1. orthorhombic Sc$_{2}$ZrRu intermetallic (Imm2), 99Ru Mössbauer spectrum: r²SCAN isomer shift against Ru metal (Ru) 0.04 mm/s, quadrupole coupling (Ru) -0.89 mm/s, field gradient Vzz (Ru) -11.5 ×10²¹ V/m², field gradient's asymmetry (Ru) 0.72
2. tetragonal Ti$_{5}$WRh$_{4}$ intermetallic (P4/mmm): r²SCAN formation energy -0.7 eV/atom
3. monoclinic barium indium silicide Ba$_{8}$In$_{2}$Si (C2/m): r²SCAN electrons per atom (filled shells, Si 3p) 4.2, band centre from the Fermi level (filled shells, Si 3p) -1.32 eV
4. Sn2SeS3 (Pmn21): r²SCAN+rVV10 elastic constant (C11) 127 GPa, elastic constant (C12) 34.0 GPa, elastic constant (C13) 10.6 GPa, elastic constant (C22) 128 GPa, elastic constant (C23) 10.7 GPa, elastic constant (C33) 27.9 GPa
5. tetragonal molybdenum chromium germanide MoCr$_{2}$Ge (P4$_{2}$/mmc): r²SCAN quadrupole coupling size (Cr) 6.33 MHz, highest NQR line (Cr) 3.32 MHz, field gradient Vzz (Ge) -4.99 ×10²¹ V/m², field gradient's asymmetry (Ge) 0.01, quadrupole coupling size (Ge) 23.6 MHz, highest NQR line (Ge) 3.94 MHz
6. orthorhombic Na$_{2}$In intermetallic (C222$_{1}$): HSE calculated band gap 0.0 eV
7. hexagonal ytterbium silver germanide YbAgGe (P$\bar{6}$2m): r²SCAN magnetisation 0.079 T, spin polarisation at Fermi level -71 %
8. monoclinic rubidium calcium plutonium chloride RbCa$_{2}$PuCl$_{8}$ (P2/m): r²SCAN+U electrons per atom (filled shells, Rb 4p) 6.0, band centre from the valence band top (filled shells, Rb 4p) -9.40 eV, electrons per atom (filled shells, Pu 6d) 1.7, electrons per atom (filled shells, Pu 5f) 5.2, band centre from the valence band top (filled shells, Pu 5f) -0.68 eV, electrons per atom (filled shells, Cl 3p) 5.6